TmRhSn (P-62m) | DFT-r2SCAN | plasma frequency: 3.41 eV | rms Fermi velocity: 4.18 ×10⁵ m/s | resistivity times mean free path: 19.8 ×10⁻¹⁶ Ω m² | lowest plasma frequency: 3.02 eV | highest plasma frequency: 4.09 eV | resistivity times mean free path along best axis: 14.1 ×10⁻¹⁶ Ω m²
MgGa$_{4}$ (Imma, orthorhombic) | DFT-r2SCAN | mean Bader charge (Mg): 1.57 e | mean Bader charge (Ga): -0.39 e
MgMn$_{2}$(PO$_{4}$)$_{2}$ (P-1, triclinic) | r²SCAN+U shifted to the HSE06 gap | refractive index at 589 nm (at 30° from a): 1.66 | refractive index at 589 nm (at 17° from c): 1.66 | refractive index at 589 nm (at 13° from b): 1.67
Cs$_{2}$Sr$_{2}$NpS$_{6}$ (C2/m, monoclinic), Mössbauer signal from 237Np nuclei | r²SCAN+rVV10 | isomer shift against NpAl2 (Np): -35 mm/s
Ba(BF$_{4}$)$_{2}$ (C2/m, monoclinic) | DFT-r2SCAN | electrons per atom (filled shells, Ba 5p): 6.0 | band centre from the valence band top (filled shells, Ba 5p): -8.41 eV | electrons per atom (filled shells, B 2p): 0.8 | band centre from the valence band top (filled shells, B 2p): -4.13 eV | electrons per atom (filled shells, F 2p): 5.6 | band centre from the valence band top (filled shells, F 2p): -1.89 eV
La$_{2}$Pd$_{3}$Si (Fmmm, orthorhombic) | DFT-r2SCAN | reflectance (450 nm): 46 % | reflectance (550 nm): 44 % | reflectance (633 nm): 54 % | reflectance (650 nm): 55 %
Sc$_{3}$VO (P4/mmm, tetragonal) | DFT-r2SCAN | energy of formation: -1.2 eV per atom
P$_{4}$O$_{6}$ (P2$_{1}$/m, monoclinic) | r²SCAN+rVV10 | gap slope with pressure: -131 meV/GPa | theoretical gap slope with log volume: 1.54 eV | theoretical least direct gap slope with log volume: 1.25 eV | hydrostatic bulk modulus: 11.8 GPa
Mn3Zn11 (Immm) | DFT-r2SCAN | bulk modulus: 88 GPa
ZrCo$_{2}$Al$_{5}$ (I4/mmm, tetragonal) | DFT-r2SCAN | quadrupole coupling size (Co): 28.8 MHz | highest NQR line (Co): 6.18 MHz
CsRbCoCl4 (P21/m) | DFT-HSE06 | theoretical band gap: 4.7 eV
C$_{15}$H$_{13}$Cl$_{3}$N$_{3}$NdO (P-1, triclinic) | r²SCAN+rVV10 (remark: 4f levels left out) | energy above hull: 191 meV/atom | density: 2.06 g/cm³
Ba$_{4}$MgU$_{3}$O$_{12}$ (C2/m, monoclinic) | DFT-HSE06 | sizes of the largest moments within atomic spheres (U): 1.59 μB
CaNi$_{4}$Ir (Cmmm, orthorhombic) | DFT-r2SCAN | electrons per atom (filled shells, Ni 3d): 8.8 | band centre from the Fermi level (filled shells, Ni 3d): -1.92 eV | electrons per atom (filled shells, Ir 5d): 8.2 | band centre from the Fermi level (filled shells, Ir 5d): -2.95 eV
K$_{2}$MnZr$_{3}$S$_{8}$ (R3m, rhombohedral) | r²SCAN+rVV10 | energy above hull: 21 meV/atom | cohesive energy: 5.10 eV/atom | density: 2.95 g/cm³
BaInSi (Imma, orthorhombic) | DFT-r2SCAN | interband ε2 (3 eV): 13 | interband ε2 (5 eV): 6.7